Simulation summary

Formula; Symmetry; Functional; Result
Al5P2As2Sb; R3m; optB88-vdW; lowest optical phonon at the zone centre (negative if imaginary) 48.35 cm⁻¹
ordered Hf0.5Zr0.5O2; I-4m2; r²SCAN; "lowest optical phonon at the zone centre (negative if imaginary) 133.1 cm⁻¹; mean lattice thermal conductivity at 300 K 15.62 W/(m K); lattice thermal conductivity across the c axis at 300 K 19.42 W/(m K); lattice thermal conductivity along the c axis at 300 K 8.027 W/(m K); mean lattice thermal conductivity at 300 K with a single isotope of each element 15.75 W/(m K)"